Calculated properties

| Formula | Symmetry | Theory | Result |
|---|---|---|---|
| CuDy2S | Cmcm | r2SCAN | volumetric mass density 8.22 g/cc; formation energy ΔEcp relative to the most competing phases -8 meV atom⁻¹; D(EF) 0.47 per eV per atom |
| TaPbS2 | P63/mmc | r2SCAN | volumetric mass density 8.56 g/cc; formation energy ΔEcp relative to the most competing phases -19 meV atom⁻¹; E_coh 5.18 eV/atom; D(EF) 0.30 per eV per atom |
| Nb5InCa10O24 | P-1 | HSE06 | volumetric mass density 4.47 g/cc; formation energy ΔEcp relative to the most competing phases 3 meV atom⁻¹ |
| HoRhO3 | Pnma | r2SCAN | volumetric mass density 9.30 g/cc; formation energy ΔEcp relative to the most competing phases -48 meV atom⁻¹ |